Computed values

## clean Cu(111), N atom (bonded to H, C and Si, and to Cu of the surface) of intact adsorbed SiH2(NHtBu)2, coverage 0.67 × 10¹⁴ cm⁻²
r2SCAN on r2SCAN+rVV10 geometries results
net Bader charge of the nitrogen atom in the ground state: -1.50 e
final-state Bader charge of N, including the core-hole charge: -1.38 e
number of electrons gained by the adsorbate on core-hole formation from Bader analysis, which overestimates the charge transfer: 0.59

## a shorted capacitor of tetragonal (P4mm) PbZr0.5Ti0.5O3 (001) between Co-ended CoAl(001) electrodes, 16 cation planes thick, ending in (Zr,Ti)O2 below and PbO above, ordered alloy, CsCl-type CoAl strained to fit the film, abrupt single-domain model, polarized away from the top interface
RPBE on r2SCAN+rVV10 geometries results
remark: not checked against measurements; sensitive to spin; a band edge is near the Fermi level in r2SCAN+rVV10, so carriers may spill into the film
out-of-plane electric field in the film (negative when opposite to the polarization): -4.1 MV/cm

## single Pt adatom on 1.5% biaxially tensile-strained Mo(110)
PBEsol results
remark: the same calculation in r2SCAN+rVV10 missed its lab check on metal adatoms
adsorption energy referenced to the isolated gas-phase atom (negative if bound): -6.946 eV

## monoclinic HfO2 (P21/c), Si on Hf's site next to interstitial Cu, charge 0, spin 1/2, about C1 symmetry, nucleus: O with 3 Hf at 2.04 to 2.21 Å and 1 Cu at 2.22 Å, 2.22 Å from the atom with the most spin
HSE06 results
atomic p spin population ρp (PAW sphere): 0.019 electrons

## amorphous InGaZnO_x (In/Ga/Zn molar ratio 10/1/1), In atom (bonded to 6 O; 2.63 Å from the defect) at interstitial H (charge -1; as a hydroxyl; nearest metals In at 2.6 Å, In at 2.6 Å, In at 2.7 Å, In at 2.8 Å and In at 3.1 Å)
LAK on r2SCAN geometries results
remark: such values missed their lab check, which had only other elements; a learned potential made the glass; it may ionize in a larger cell; metals trap two of the electrons, and in HSE06 such forms are almost never as stable as charge +1; the sign means little, as η is near 1
C_Q(¹¹⁵In): 118 MHz

## H_i in a-Ga2O3, EF = E_CBM, μ = ½E(H2)
HISS results
remark: a learned potential made the glass; the activation energy is too high, to judge by measurements
SD over samples of E_f,min + Em,LR, q = +1: 0.18 eV

## IrSi (Pnma, No. 62), Mn interstitial migration, cell setting with b < a < c
RPBE on r2SCAN geometries results
remark: not checked against measurements
Em along [010]: 1.62 eV
activation energy for migration within the (100) plane: 1.62 eV
activation energy for migration in three dimensions: 1.81 eV
formation energy of the highest transition state for Mn migration, referenced to bulk Mn: 3.00 eV

## SiC (F-43m, No. 216), pulled along [100] under a steady isostatic pressure of 8 GPa, otherwise free to deform, stress and strain zeroed after pressurization
r2SCAN results
remark: not checked against measurements
theoretical tensile strength, taken at the first true-stress peak: 111.2 GPa
engineering tensile strain at peak stress: 35 %